Computed values

1. Nb in Im-3m: PET-OMat-S (machine-learned potential) energy relative to fcc -310.6 meV atom⁻¹
2. fcc Th, initial space group I4/mmm: r2SCAN+rVV10 (remark: doubtful) energy relative to fcc -13.53 meV atom⁻¹
3. hcp Ag in P63/mmc: AM05 (remark: doubtful: it includes the strain energy of another functional's geometry) energy relative to fcc 4.38 meV atom⁻¹
4. hcp Pt: EAM (force field) (remark: doubtful: it relaxed to a cell whose proportions differ from the given one's by over 8%) energy relative to fcc 18.05 meV atom⁻¹
5. Cu in Im-3m, #229: EAM (force field) energy relative to fcc 28.36 meV atom⁻¹
6. bcc Ti: SevenNet-0 (machine-learned potential) energy relative to fcc -7.81 meV atom⁻¹
7. Au in I4/mmm, #139: PBE+D3(BJ)+SOC (remark: doubtful: it includes the strain energy of another functional's geometry) energy relative to fcc 16.89 meV atom⁻¹
8. hcp Ru in P63/mmc, #194: GGA-PBE (remark: doubtful: it includes the strain energy of another functional's geometry) energy relative to fcc -110.0 meV atom⁻¹